Computed values

1. Zn2CdAl2 (I4/mmm): DFT (r2SCAN) cell volume per atom 18.0 Å^3/atom
2. Hg4SSe3 (Pmmm): SevenNet-0 (machine-learned potential) lowest zone-centre optic mode frequency (negative when imaginary) -123.0 cm⁻¹
3. ordered Sr0.5Ca0.5PbTe0.5SeS0.5 (Pm): DFT (PBEsol) E_form -1.22 eV atom⁻¹
4. HfTiAu (P4/nmm): hybrid DFT (HSE06) (remark: without LO-TO splitting) highest phonon wavenumber at q = 0 (without LO–TO splitting) 313 cm⁻¹
5. BaAg2SiSe3S (Cm): hybrid DFT (HSE06) mean shortest distance from Se to any other atom 2.276 Å, mean shortest distance from S to any other atom 2.121 Å
6. Sc4NO3 (Pm-3m): AM05 E_form -2.92 eV atom⁻¹
7. Mg3Cd2ZnS6 (P-4m2): hybrid DFT (HSE06) calculated minimum direct band gap 3.308 eV
8. Sr2NiCuAs2 (P-6m2): HISS lowest zone-centre optic mode frequency (negative when imaginary) 77.19 cm⁻¹